Computed values

Within r²SCAN, the (20-21) surface of VPt$_{3}$ (space group P6$_{3}$/mmc, hexagonal) is found to have a surface energy of 2.1 J/m². Within r²SCAN+rVV10, NaInGeSe$_{4}$ (space group I-4, tetragonal) is found to have a bulk modulus of 23 GPa. ordered K$_{0.75}$Na$_{0.25}$TaO$_{3}$ (space group R3m, rhombohedral) was studied in a fit to the RPA's screening (on r²SCAN's bands), where its inverse range of the screening equals 1.37 Å⁻¹. Within HSEsol, LaMg$_{3}$Sb$_{3}$ (space group P6$_{3}$/mmc, hexagonal) is found to have a calculated least direct gap of 1.61 eV, a calculated band gap with spin-orbit coupling of 0.65 eV, a density of 4.51 g/cm³ and an energy above competing phases of 19 meV/atom.